Crystal, Theory, Remark, Energy of reaction with all species adsorbed separately [eV]
the reaction CH2C(CH2)OH* → CH2C(CH2)O* + H* on Ir(111), RPBE//rev-vdW-DF2, not checked against measurements, -0.28